Computed values

Compound	Space group	Case	Method	Remark	Result
amorphous oxide with a metal composition of In:Ga:Zn = 3:1:1	-	In atom (neighbours O at 2.09, 2.16, 2.19 and 2.32 Å; nearest metal Zn at 3.16 Å; 2.14 Å from the defect) with the most spin in its sphere at an O vacancy (charge +1; the missing O was bonded to 1 In and 3 Zn; nearest metals In at 2.1 Å, Zn at 2.2 Å, Zn at 2.5 Å, Zn at 2.7 Å and Zn at 3.3 Å)	LAK on r2SCAN geometries	a learned potential made the glass; it may ionize in a larger cell; this form is never the stable one in HSE06	local s spin magnetization inside the PAW sphere 0.135 electrons; atomic p spin population (PAW sphere) 0.054 electrons; d-orbital spin population in the atom's PAW sphere -0.001 electrons
(111) surface of silicon with one H atop every top-layer Si atom	-	etch step (*Si)SiI3 + I(g) → *Si• + SiI4(g) (I• breaking the last Si-Si back bond), surface area of 1.15 nm² per cell	r2SCAN+rVV10	not checked against measurements; without the halogen atom's spin-orbit coupling	E_ads of the reactant prior to reaction (more negative = stronger binding) -0.64 eV; overall reaction energy, separated reactants to separated products -0.30 eV
4H-SiC	-	Na substituting for Si, 4H polytype, quasicubic silicon site, -3 charge state, defect density 1 × 10²⁰ cm⁻³, without phonon-electron scattering, orientational average	r2SCAN + T-matrix and Boltzmann transport	this method missed its lab check on dopants that give free carriers; the defect's scattering is probably a little low	phonon thermal conductivity degradation (T = 300 K) 48 %; increase in inverse thermal conductivity at room temperature 2.1 m K/kW
oxygen vacancy defect in an amorphous Al2O3 capacitor with top and bottom Ru(0001) electrodes	-	in a-Al2O3, 7.5 Å from the outermost atomic plane of the electrode at interface 2, coordinated by 3 Al, 10.5×10¹³ cm⁻²	r2SCAN	one site in one model; the charge is unsure	formal charge state of the defect at the electrode's EF 2 e
InGaZnO4 quenched into the amorphous state at 270 K ps⁻¹	-	O atom (neighbours Ga at 1.96 Å (which has 5 O), In at 2.08 Å (4 O), Zn at 2.24 Å (5 O), In at 2.26 Å (6 O); 3.51 Å from the defect) at an O vacancy (charge +1; the missing O was bonded to 2 In and 1 Ga; nearest metals In at 2.0 Å, In at 2.1 Å, Ga at 2.3 Å, Ga at 3.5 Å and In at 3.8 Å)	HSE06 on r2SCAN geometries	a learned potential made the glass; this form is never the stable one in HSE06	local s spin magnetization inside the PAW sphere 0.007 electrons; atomic p spin population (PAW sphere) 0.083 electrons
ion-pair production in the gas phase (e + Fe(CO)(NO) → Fe(CO)⁺ + NO⁻ + e)	-	-	r2SCAN-D4//ωB97X-D3(BJ)	not checked against measurements	thermodynamic threshold (T = 0 K) 9.55 eV
gas-phase dissociation Al(iPr)Cl2 → Al(iPr)Cl + Cl	-	-	ωB97M-V//ωB97X-D3(BJ)	not checked against measurements	bond cleavage energy at 0 K 5.13 eV
NH2/C54-TiSi2(131) adlayer (Si/Ti-terminated substrate, axes a < b < c)	-	in-plane cell area 1.11 nm²	rev-vdW-DF2	not checked against measurements; the surface itself rearranges	adlayer formation energy per adsorbate at 11.8/nm², with gaseous NH3 and H2 as reference states -0.49 eV
bare Cu(111) versus amorphous SiO2 with 4.1 OH per nm²	-	initial uptake of tetraisopropoxohafnium after the inhibitor acetylacetone (enol) (100 Pa; a layer with a one-molecule gap in each cell wherever it stays), precursor at 10 Pa	transition-state theory on optB88-vdW//r2SCAN+rVV10 (no better than guessing on published processes)	r2SCAN+rVV10 missed its lab check on sticking probabilities; first steps on ideal surfaces, not a film's selectivity; one patch of a glass that a learned potential made; the slab has a lower form; this approach missed its lab check on selectivity; uptake on Cu(111) may be too low	log10 of the relative uptake rate on Cu(111) versus SiO2 at 150 °C 0.0
WSi2	-	step along [001] on the (110) surface, C11b structure, unreconstructed, one layer high, from the vicinal (310) surface with terraces 4.5 Å wide	r2SCAN+rVV10 on rescaled PBEsol geometries	this method missed its lab check	energy to form one repeat length of step edge 1360 meV; ledge energy per unit length 174.3 meV/Å
amorphous In-Zn mixed oxide with a molar In-to-Zn ratio of 1:2	-	In atom (with a share of the trapped electrons; neighbours O at 2.09, 2.10, 2.17, 2.21 and 2.63 Å; nearest metal In at 2.96 Å; 2.31 Å from the defect) at an O vacancy holding one H (charge -1; as H on metal; the missing O was bonded to 4 In; nearest metals In at 1.9 Å, In at 2.2 Å, In at 2.3 Å, In at 2.7 Å and Zn at 2.9 Å)	HSE06 on r2SCAN geometries	such values missed their lab check, which had only other elements; a learned potential made the glass; it may ionize in a larger cell; metals trap two of the electrons, and in HSE06 such forms are almost never as stable as charge +1; the sign means little, as η is near 1	nuclear quadrupole interaction constant C_Q(¹¹⁵In) -279 MHz; quadrupolar asymmetry 0.88
methyl-functionalized amorphous SiO2 (model of SiOCH) with 2.8 Si-CH3/nm² and 1.4 OH/nm²	-	triethylaluminium adsorbed, 1.45 nm² slab cell, gas phase at 10 Pa	transition-state theory on ωB97M-V//r2SCAN+rVV10	not checked against measurements; one patch of a glass that a learned potential made; the slab may have a lower form	common logarithm of the fraction of sites occupied by the intact molecule at equilibrium at 250 °C, disregarding reactions -5.0
lithium nickel silicide LiNi2Si	Fm-3m	orientation-averaged, single crystal, diffuse surface scattering (p = 0)	r2SCAN + a Boltzmann size-effect model	not checked against measurements; its bulk resistivity comes from a calculation that missed its lab check	resistivity of a 5 nm wide square wire at 295 K 19.9 micro-ohm cm; resistivity of a 10 nm wide square wire at 295 K 13.3 micro-ohm cm; resistivity of a 20 nm wide square wire at 295 K 9.84 micro-ohm cm; resistivity of a 50 nm wide square wire at 295 K 7.67 micro-ohm cm
dissociation of gaseous HfF4(C2H4) into HfF4 and C2H4	-	-	r2SCAN-D4//ωB97X-D3(BJ)	not checked against measurements	bond cleavage energy at 0 K 0.36 eV
bond scission of adsorbed CH3N(CH2)CH3 that gives CH3N(CH)CH3* and H* on ruthenium (0001)	-	-	r2SCAN+rVV10//rev-vdW-DF2	not checked against measurements	ΔE_rxn (species adsorbed separately) -0.26 eV
gaseous AlH2(SiH3)	-	name: dihydrido(silyl)aluminium	ωB97X-D3(BJ)	-	Al–H interatomic distance (central atom to ligand) 1.586 Å; d(Al–Si) 2.443 Å; angle between two Al–H bonds 119 °; min ∠H-Al-Si 120 °; max. bond angle H-Al-Si 122 °